DFT results

## MnPtBi [P4$_2$/mmc]
DFT-PBEsol results
volume per atom: 21.6 Å^3/atom

## Pb2ZrTiO6 [Pmm2], -0.5% biaxial strain in the (001) plane
SCAN results
volume per atom: 13.7 Å^3/atom

## LiNbO3-type ZnGeO3 [R3c]
SevenNet-l3i5 (machine-learned potential) results
volume per atom: 10.0 Å^3/atom

## BaSr$_2$Sn$_3$O$_6$ [C2]
DFT-r2SCAN results
volume per atom: 17.7 Å^3/atom

## HfNbN$_2$ [C2/m], ordered, space group C2/m
DFT-r2SCAN results
volume per atom: 11.2 Å^3/atom

## IrAl$_2$ [Fm$\bar{3}$m]
DFT-r2SCAN results
volume per atom: 16.8 Å^3/atom

## ZnHg$_3$Se$_4$ [P$\bar{4}$3m]
DFT-PBEsol results
volume per atom: 27.1 Å^3/atom

## Be$_2$TaVB$_2$ [P$\bar{6}$m2]
MACE-MPA-0 (machine-learned potential) results
volume per atom: 9.2 Å^3/atom